Computed values

Crystal  Symmetry  System  Method  Remark  Result
cubic spinel cadmium indate  -  +2.4% biaxial strain parallel to (111), zero out-of-plane strain  GGA-PBEsol  -  lowest zone-center optical phonon frequency (negative if imaginary) 84.42 cm⁻¹
HfPt4Ta  Cmmm, #65  -  MACE-MPA-0 (machine-learned potential)  doubtful: the cell and its end members may not have kept one structure  ΔH_mix relative to HfPt2 (I4/mmm) and TaPt2 (I4/mmm) -7.215 meV atom⁻¹
AuIn2SbTe2  I-4m2, #119  -  HSE  -  formation energy -0.29 eV per atom
Ag3Te2  P-3m1, #164  -  r²SCAN  -  room-temperature resistivity 34.3 uOhm cm
CsRbV2N4  F-43m  +2% uniaxial strain along [110]  MS1  -  computed electronic band gap 0.81 eV
CsRbTe  P4/nmm, #129  -  TASK  -  electron effective mass m* 0.39 m_e
Ni2SbSn  P-6m2, #187  under biaxial strain of -1.2% in the (0001) plane  PBEsol+DMFT  -  maximum long-time d-shell magnetic moment in the paramagnetic phase 0.047 μ_B; largest unscreened (instantaneous) d-shell local moment 0.957 μ_B; quasiparticle mass enhancement 1.222
Rb2ThPbS4  P2/m  -  r²SCAN  -  mean atomic volume 30.3 Å³ per atom
Al2As2GaSb  P1, #1  -  r²SCAN  -  electron effective mass m* 0.11 m_e
Al3RuTa2  R-3m, #166  -  r²SCAN  -  mean density of states in a window of roughly ±0.2 eV centred on EF 0.694 states/eV per atom; polarization-averaged intraband plasma energy 4.143 eV; in-plane Drude plasma frequency 4.364 eV; Drude plasma energy ħω_p along the c axis 3.661 eV; orientation-averaged ρλ product 12.10 10⁻¹⁶ Ω m²; basal-plane ρλ 10.75 10⁻¹⁶ Ω m²
Ca2O6ScTa  Fm-3m, #225  -  r²SCAN+D3(BJ)-ATM  -  maximum phonon frequency at Γ (simulation cell) 927.2 cm⁻¹
MnRu2Sn  R-3m  -  CHGNet 0.3.0 (machine-learned potential)  -  maximum phonon frequency at Γ (simulation cell) 146.3 cm⁻¹
Au3BGa2  Pmm2, #25  lattice parameters set to Ir3Ga2B values  r²SCAN  -  mean density of states in a window of roughly ±0.2 eV centred on EF 0.261 states/eV per atom; polarization-averaged intraband plasma energy 6.118 eV; orientation-averaged ρλ product 11.99 10⁻¹⁶ Ω m²
IrRuSc3Tl  I4/mmm, #139  -  SG4  -  mean atomic volume 18.2 Å³ per atom
RaSe2  C2/c, #15  lattice parameters set to RaS2 values  r²SCAN  -  avg. NN distance rNN 2.680 Å; Se-site bond distance averaged over the first neighbor shell 2.400 Å
CoIrNbSi2  I-4m2, #119  -  HSE12  -  computed electronic band gap 0.00 eV